Crystal, Space group, Method, Shear modulus (VRH average) [GPa], E_Hill [GPa], c11 [GPa], c12 [GPa], c13 [GPa], c33 [GPa]
LuY2N3, P-3m1, MACE-MPA-0 (machine-learned potential), 123.8, 295.1, 324.3, 76.53, 73.96, 338.1